| Formula | Symmetry | System | Theory | Conduction band minimum below the vacuum level [eV] |
|---|---|---|---|---|
| TiCl2 | R3m | freestanding sheet, layer count 3 | HSE06+D3(BJ) | 3.2 |
| SrBeAsH | P3m1 | (11-20) face, 4.0 Å thick layer | DFT (PBEsol) | 2.7 |
| Li2O | P42/mnm | (001) surface, 13.8 Å film | HISS | 1.2 |
| HgSnS | P3m1 | (11-20) face, 7.9 Å thick layer | r2SCAN meta-GGA | 3.6 |